Calculated properties

We ran r2SCAN on the (100) surface of SrPd2Au4 in I4/mmm and found that its E_surf is 1.03 J m⁻².
When monoclinic Sr4Cu2O7 in P2_1/c, No. 14 is calculated with HSE06, the magnetization M is 0.00 μB per atom.
When hexagonal ScInO3 in P6_3cm, No. 185 is calculated with HSE06, the cell volume per atom is 12.6 Å³ per atom.
When orthorhombic Cu2SiSeS2 in Imm2, No. 44 is calculated with B3LYP, the magnetization M is 0.00 μB per atom.
We ran PBEsol on orthorhombic Ca3Zn in Cmcm, No. 63 (wavelength: 555, thickness: 10) and found that its minimum ħω_p over polarizations is 3.05 eV, its principal plasma energy ratio ħω_p,mid/ħω_p,max is 0.91, its reflectance (555 nm) is 70 %, its quasi-static Q_LSPR (−ε1/ε2) at 555 nm is 1.58, its L* is 87 and its CIE a* is -1.
When trigonal MgZn2N2 in P-3m1, No. 164 is calculated with r2SCAN, the formation energy is -0.32 eV per atom.
When LaBiO3 in R3c is calculated with r2SCAN, the largest squared coupling factor of the longitudinal thickness mode is 31.17 %, the maximum longitudinal piezoelectric strain coefficient is 84.4 pC/N, the e33,max is 2.54 C/m², the maximum effective transverse piezoelectric coefficient e31,f is 3.03 C/m², the largest g33 over all crystal orientations is 186.2 mV m/N and the maximum energy harvesting figure of merit e31,f²/ε is 30.7 GPa.
We ran r²SCAN+rVV10 on Sc2Pd in Fd-3m and found that its cell volume per atom is 19.9 Å³ per atom.
When tetragonal Ag2MgGeS4 in P-42m, No. 111 is calculated with r2SCAN, the lattice thermal conductivity κa at 300 K from r2SCAN BTE calculations is 1.36 W/(m·K), the r2SCAN lattice thermal conductivity κL in the b direction at 300 K from the phonon Boltzmann equation is 1.36 W/(m·K), the c-axis lattice thermal conductivity at 300 K from the Boltzmann transport equation with r2SCAN is 0.82 W/(m·K), the r2SCAN BTE mean free path Λ50 at 50% thermal conductivity accumulation at 300 K is 5.2 nm, the Tr(κL)/3 of the isotopically pure material at 300 K (BTE, r2SCAN functional) is 1.19 W/(m·K) and the four-phonon contribution to the total scattering rate of heat-carrying phonons at 300 K (BTE, r2SCAN) is 26.5 %.
When alpha-ThSi2-type lanthanum digermanide in I4_1/amd, No. 141 is calculated with r2SCAN, the mass density is 6.52 g/cc, the energy above the convex hull of competing phases is 12 meV/atom, the E_coh per atom is 4.64 eV per atom and the Fermi-level density of states is 0.39 per eV per atom. In the lab, LaGe2 (I41/amd) shows a density of 7.059 g/cm³ (α-ThSi2 type, pycnometric).
We ran r²SCAN+rVV10 on the (100) surface of CsPbPS4 in Pnma and found that its E_surf is 0.24 J m⁻².
When the (110) surface of Cu3GeSe4 in I-42m is calculated with r²SCAN+rVV10, the E_surf is 0.64 J m⁻².
We ran the Bethe-Salpeter equation for an X-ray absorption spectrum (on r²SCAN's bands) on monoclinic guanidinium hexafluorosilicate in C2/m, No. 12 (remark: at one of F's 2 sites) and found that its F K-edge XANES first-peak cross section (BSE) is 1.68 Mb.
When cubic ZnCo2S4 in Fd-3m, No. 227 is calculated with r2SCAN, the lattice thermal conductivity κa at 300 K from r2SCAN BTE calculations is 27.50 W/(m·K), the r2SCAN lattice thermal conductivity κL in the b direction at 300 K from the phonon Boltzmann equation is 27.50 W/(m·K), the c-axis lattice thermal conductivity at 300 K from the Boltzmann transport equation with r2SCAN is 27.50 W/(m·K), the r2SCAN BTE mean free path Λ50 at 50% thermal conductivity accumulation at 300 K is 180.6 nm, the Tr(κL)/3 of the isotopically pure material at 300 K (BTE, r2SCAN functional) is 28.40 W/(m·K) and the four-phonon contribution to the total scattering rate of heat-carrying phonons at 300 K (BTE, r2SCAN) is 4.4 %.
We ran r2SCAN on the (20-1) surface of CuAlTeS in Cc and found that its E_surf is 0.46 J m⁻².
When La3RhSe2 in Immm (spin-orbit: if heavy) is calculated with r²SCAN with the coupling to phonons, the linear specific heat coefficient γel (r2SCAN, incl. any SOC correction) is 17.77 mJ/(mol K²).
We ran r²SCAN+D4 on trigonal PtSeS in P3m1, No. 156 and found that its formation energy is -0.44 eV per atom.
When cubic BaSrZrSnO6 in F-43m, No. 216 is calculated with r²SCAN+rVV10, the magnetization M is 0.00 μB per atom.
We ran r²SCAN+rVV10 on rhombohedral magnesium metastannate in R3c, No. 161 and found that its shear modulus μ is 100 GPa and its Young modulus is 252 GPa.
We ran HSE06, with r²SCAN's spin-orbit correction on ZrGeTe4 in Cmc21 (wavelength: 2000, thickness: 2000, diameter: 20, bias: 3, gap: HSE06, bands: semilocal) and found that its calculated photodiode band gap is 0.65 eV.
We ran Meep, on r²SCAN with the gap of HSE06 on trigonal NiGa2Se4 in P-3m1, No. 164 and found that its dense-line contrast of the mask is 97.5 % and its mask's best-focus shift between two pitches is 5.3 nm.
We ran Boltzmann equation in r²SCAN on orthorhombic Y3GaTe2 in Immm, No. 71 (remark: without scattering by electrons; metallic, and in good metals electrons carry most of the heat; the lattice part leaves out scattering by electrons, so may be too high) and found that its κL,max/κL,min at 300 K (r2SCAN, BTE) is 1.30, its smallest principal value of the lattice thermal conductivity tensor at 300 K from the Boltzmann transport equation with r²SCAN is 11.89 W/(m·K), its isotropic average of the lattice thermal conductivity tensor at 300 K (Boltzmann transport, r2SCAN meta-GGA) is 13.41 W/(m·K) and its average lattice thermal conductivity at 300 K for a grain size of 20 nm (r2SCAN) is 5.15 W/(m·K).
When monoclinic ordered Bi2Te2.5S0.5 in Cm, No. 8 is calculated with r²SCAN+rVV10, the mass density is 7.41 g/cc, the energy above the convex hull of competing phases is 30 meV/atom and the E_coh per atom is 2.83 eV per atom.
We ran a photodiode's simulation (drift-diffusion, with HSE06's gap and carriers and r²SCAN's spectrum) on cubic ordered Ge0.125Si0.875 in P-43m, No. 215 and found that its photodiode 3 dB bandwidth is 127.52 GHz, its product of 3 dB bandwidth and QE is 8.14 GHz, its J_sat is 55253.5 A/cm² and its quantum efficiency at a wavelength of 940 nm is 6 %.